Computed values

Formula; System; Functional; Result
gas-phase formation of Zr(NH₂)₂Cl₂ and HCl from Zr(NH₂)Cl₃ and NH₃ by protonolysis; -; ωB97X-D3(BJ); "Zr-N distance (new bond in the first product) 2.01 Å; Zr-N Mayer bond order (new bond in the first product) 1.10; Hirshfeld charge on the Zr in the first product 0.71 e; H-Cl distance (new bond in the second product) 1.28 Å; H-Cl Mayer bond order (new bond in the second product) 0.99"
gas-phase protonolysis Zr(N(CH₃)₂)4 + HI → Zr(N(CH₃)₂)3I + HN(CH₃)₂; -; ωB97X-D3(BJ); "Zr-N distance (reacting bond in the first reactant) 2.05 Å; Zr-N Mayer bond order (reacting bond in the first reactant) 0.90; Hirshfeld charge on the Zr in the first reactant 0.67 e; H-I distance (reacting bond in the second reactant) 1.61 Å; H-I Mayer bond order (reacting bond in the second reactant) 0.99"
TS2 of HF-mediated Zr-N bond scission in aqueous solution for the ZrF₃-NH₂ cluster (oxidised Zr nitride surface model); "3 further explicit waters, etchant at 1 mol/L, a path on which the metal first binds the new group; at this point: Zr-N breaks"; B3LYP-D4/C-PCM; "Zr-N distance (bond to the leaving group) 3.066 Å; magnitude of the imaginary frequency 154 cm-1"